At the r²SCAN+SOC level, orthorhombic LaPdSiGe (Amm2) (remark: doubtful: it includes the strain energy of another functional's geometry) shows an energy relative to the composition-weighted average of LaPdGe2 and LaPdSi2 in their Cmcm forms of 9.471 meV/atom.